Q: What does HSE06 ΔSCF on r2SCAN+rVV10 geometries give for a C atom (in C6H16O4V; bonded to 3 H and C; one of 4 alike) of the adsorbed product of the step O-VO(OiPr)2* + H2O → O-V(OH)2(OiPr)2* (earlier: VO(OiPr)3 binds at O-H and loses OiPr as iPrOH) on α-cristobalite SiO2(101) with 4.9 Q³ silanols/nm² (adsorbed at an areal density of 0.61/nm²) (remark: not checked against measurements; the product may have lower forms)?
A: The core-level C 1s binding-energy shift (relative to C bonded to 3 H and C in gaseous VO(OiPr)3) is -0.18 eV.